Computed values

With r2SCAN, we obtain for hafnium at the aluminum position (HfAl) in aluminium antimonide (space group F-43m) (defect charge of +1) a Hf displacement from the ideal lattice site of 0.00 angstrom.